First-principles data

| Formula | Space group | Functional | Result |
|---|---|---|---|
| RbCsSe | P4/nmm | PBEsol | incompressibility 12 GPa |
| HfLu2Au | P4/mmm | HISS | theoretical band-gap energy 0.00 eV |